{"formula": "monoclinic hafnium oxide", "case": "B interstitial defect, charge +3, atom: Hf with 7 O at 2.02 to 2.28 Å and 1 B at 2.36 Å, 2.4 Å from the defect", "xc": "HSE06 ΔSCF on r²SCAN geometries", "remark": "such values missed their lab check, which had only other elements; the frozen core may make Hf's shifts 10 to 20% too large", "Hf 4f binding energy shift with respect to the pristine bulk [eV]": 1.00}
{"formula": "amorphous HfO₂ sandwiched between TiN(001) electrodes with 5.2 additional O atoms/nm²", "case": "Hf atom (bonded to 7 O at 2.07 to 2.36 Å; 2.9 Å from the defect's centre; 2.7 Å into the amorphous HfO2 from the electrode's outer plane) at O on N's site (in the electrode's outer plane) in a stack", "xc": "r²SCAN ΔSCF", "remark": "atoms' shifts narrowly missed their lab check; one small model of the interface; the stack has a lower, rebuilt form; the frozen core made Hf's shifts 21% too large in test molecules", "change in the same atom's Hf 4f binding energy on introducing the defect [eV]": 0.02}
{"formula": "monoclinic HfO₂(001) film on an amorphous SiO₂ substrate", "case": "Hf atom (bonded to 7 O at 2.04 to 2.48 Å; 2.5 Å from the defect's centre; 1.5 Å into the monoclinic HfO2 from the interface) at an O vacancy (charge +2; 0.2 Å into the monoclinic HfO2 from the interface) in a stack", "xc": "r²SCAN ΔSCF on HSE06 geometries", "remark": "atoms' shifts narrowly missed their lab check; one small model of the interface; includes a wider rearrangement of the stack; atoms move off their sites; the defect has rebonded away from its first site; not converged with the cell's size; the frozen core made Hf's shifts 21% too large in test molecules", "Hf 4f XPS chemical shift from the mean line inside the monoclinic HfO₂ layer of the defect-free stack [eV]": 1.00}